Calculated properties

[r²SCAN+rVV10] thallium(I) metaphosphate (TlPO3) (P-421c): formation enthalpy = -1.99 eV per atom
[r²SCAN] SrPd2 intermetallic (P63/mmc): formation enthalpy = -0.63 eV per atom
[r²SCAN] Tl3OBr (Pnma): formation enthalpy = -0.73 eV per atom
[r²SCAN+rVV10] NaBeSnF7 (sodium beryllium tin fluoride) (P21/c): formation enthalpy = -3.00 eV per atom
[r²SCAN] CaRhSi3 (calcium rhodium silicide) (I4mm): formation enthalpy = -0.64 eV per atom
[r²SCAN+rVV10] KSn2Se4 (potassium tin selenide) (Cm): formation enthalpy = -0.70 eV per atom
[GGA-PBEsol] YSb2O6 (P-31m): formation enthalpy = -1.97 eV per atom
[r²SCAN] Rh2ZrGa intermetallic (Fm-3m): formation enthalpy = -0.91 eV per atom
[r²SCAN] Ga(H2PO2)3 (R-3c): formation enthalpy = -1.25 eV per atom
[r²SCAN+rVV10] Hg2TaOF4 (P-1): formation enthalpy = -2.49 eV per atom
[r²SCAN+D4] LuSeCl (Pmmn): formation enthalpy = -2.32 eV per atom
[r²SCAN] Hg2Sb4O5Br4 (C2/c): formation enthalpy = -1.05 eV per atom
[r²SCAN] RbSbO3 (I41md): formation enthalpy = -1.70 eV per atom
[r²SCAN] AgTiO(AsO4) (Pna21): formation enthalpy = -1.87 eV per atom
[r²SCAN] TiNb2Ga intermetallic (P42/mmc): formation enthalpy = -0.27 eV per atom
[r²SCAN+rVV10] CaB2C6 (P6/mmm): formation enthalpy = -0.21 eV per atom